1. wurtzite GaN, As-for-N substitution (As(N)), spin magnetic moments of 1 and 0 μB in charge states +1 and 0, respectively: HSE06 (remark: such values missed their lab check) emission width at 0 K (electron capture at charge +1) 0.39 eV